When HfZrTaWSi₂ [Pmn2₁] is calculated with BLYP (remark: doubtful: it includes the strain energy of another functional's geometry), the energy of mixing from Hf2TaWSi2 and Zr2TaWSi2 in the Pmn21 structure is 0.057 meV/atom. When Fe at the Pd position (site 2 of 3) in Sr₂Pd₄CuGe₃ [C222] (1 out of 12) is calculated with DFT (PBEsol), the density of states within about 0.4 eV of the Fermi level is 0.525 states/eV per atom, the spin polarisation near the Fermi level is 0.10 %, the net spin moment of the cell is 1.719 μB and the largest spin moment on one atom is 1.784 μB. We ran r²SCAN+D3(BJ) on As at the Te position (next to 3 In) in In₅Ga₃Te₂Se₆ [P3m1] (1 out of 6) and found that its calculated gap between filled and empty levels is 0.000 eV and its calculated widest gap near the Fermi level is 0.226 eV. When Cr at the Cu position (next to 4 Al and 4 Cu) in beta1-Cu₃Al (1 out of 24) is calculated with AM05 (remark: doubtful: it includes the strain energy of another functional's geometry), the substitution energy is 1.29 eV.